1. Nb2ZrMoO8 [Pmm2], +1.5% uniaxial strain parallel to [010]: GGA-PBEsol mean atomic volume 10.3 Å³ per atom
2. Zn2SeTe [P-4m2], +1% uniaxial strain along [110]: GGA-PBE mean atomic volume 26.6 Å³ per atom